Calculated properties

## monoclinic P21/c HfO2 with 9.38% cation-site Pb doping and 4.69% of O sites vacant for charge compensation, fully relaxed, single Hf29Pb3O61 SQS
r²SCAN+rVV10 results
mean Bader charge of Pb: 1.35 e
mean Bader charge of Hf: 2.71 e
mean Bader charge of O: -1.35 e

## Pb-doped orthorhombic Pbcn HfO2 with 6.25% of cation sites doped and charge-compensating O vacancies on 3.12% of O sites, fully relaxed, single Hf30Pb2O62 SQS
r²SCAN+rVV10 results
mean Bader charge of Pb: 1.37 e
mean Bader charge of Hf: 2.73 e
mean Bader charge of O: -1.36 e